Calculated properties

- Cd5ZnO6 (space group C2/m, monoclinic), (010) facet, 14.7 Å thick film: PBEsol+D3 (remark: doubtful: it includes the strain energy of another functional's geometry) surface energy γ 1.73 J/m²
- BiF2Cl (space group Cmcm, orthorhombic), (001) facet, 3.6 Å thick film: vdW-DF3-opt1 (remark: doubtful: it includes the strain energy of another functional's geometry) surface energy γ 0.41 J/m²
- Ca2Bi3 (space group C2/m), (110) surface, 12.0 Å film: HSE06 hybrid DFT (remark: doubtful: it includes the strain energy of another functional's geometry) surface energy γ 0.39 J/m²
- HfTaVC2 (space group R3m), (11-20) surface, 4.7 Å film: r²SCAN+D3(BJ)-ATM surface energy γ 3.41 J/m²
- Ru2CoNi3 (space group P3m1), (11-20) surface, 6.5 Å film: r2SCAN meta-GGA (remark: doubtful: it includes the strain energy of another functional's geometry) surface energy γ 2.52 J/m²
- HfGeO4 (hafnium germanate) (space group P-421m, tetragonal), (100) facet, 9.2 Å thick film: rSCAN (remark: doubtful: it includes the strain energy of another functional's geometry) surface energy γ 1.32 J/m²
- LaAs2 (space group P21/c), (010) surface, 3.4 Å film: rev-vdW-DF2 (remark: doubtful: it includes the strain energy of another functional's geometry) surface energy γ 0.92 J/m²
- FePt2Au (space group P4/mmm, tetragonal), (110) facet, 5.9 Å thick film: DFT-LDA (remark: doubtful: it includes the strain energy of another functional's geometry) surface energy γ 2.29 J/m²
- Ta7Mo (space group R-3m, rhombohedral), (11-20) facet, 9.2 Å thick film: GGA-PBEsol surface energy γ 2.65 J/m²
- Ca3Co4Ga2 (space group C2/m), (010) surface, 4.1 Å film: MACE-MPA-0 (machine-learned potential) surface energy γ 1.01 J/m²
- AgAsS (space group Pnma, orthorhombic), (001) facet, 11.8 Å thick film: DFT-LDA (remark: doubtful: it includes the strain energy of another functional's geometry) surface energy γ 0.90 J/m²
- Sc3Se (space group Cmcm, orthorhombic), (001) facet, 12.7 Å thick film: MACE-MPA-0 (machine-learned potential) surface energy γ 1.39 J/m²
- FrRb2TaTe4 (space group I-42m), (100) surface, 8.7 Å film: r²SCAN+SOC (remark: doubtful: it includes the strain energy of another functional's geometry) surface energy γ 0.17 J/m²
- CaNiCN (space group P4/nmm, tetragonal), (100) facet, 5.1 Å thick film: r2SCAN meta-GGA surface energy γ 1.55 J/m²
- AuAlS2 (space group R-3m, rhombohedral), (10-10) facet, 10.2 Å thick film: GGA-PBEsol surface energy γ 1.09 J/m²
- Ta5NbW6 (space group Immm, orthorhombic), (001) facet, 6.8 Å thick film: HSE06 hybrid DFT (remark: doubtful: it includes the strain energy of another functional's geometry) surface energy γ 3.31 J/m²